1. Ca2AsCl (space group P4/mmm): vdW-DF2 lowest zone-center optical phonon frequency (negative if imaginary) 83.35 1/cm
2. MgNbRh2 (space group P4/mmm): r2SCAN lowest zone-center optical phonon frequency (negative if imaginary) 107.3 1/cm
3. Ga5PN3Sb (space group Imm2): r2SCAN lowest zone-center optical phonon frequency (negative if imaginary) 38.84 1/cm
4. HfTa3CN3 (space group Pm-3m): PET-OMAD-S (machine-learned potential) lowest zone-center optical phonon frequency (negative if imaginary) -93.34 1/cm